DFT results

| crystal | space group | functional | result |
|---|---|---|---|
| Co1 Cu1 | P3m1, No. 156 | r2SCAN | net magnetic moment μ 0.89 μ_B/atom |
| Ag5 In3 O4 | C2/m, No. 12 | MACE-MPA-0 (machine-learned potential) | Voigt–Reuss–Hill shear modulus 6.58 GPa; polycrystalline Young's modulus (Hill) 18.48 GPa; Poisson's ratio ν$_H$ in the Hill approximation 0.405; longitudinal sound velocity v$_l$ (polycrystalline) 2.498 km s⁻¹; polycrystalline transverse sound velocity 0.998 km s⁻¹; Debye temperature (elastic) 124.3 K |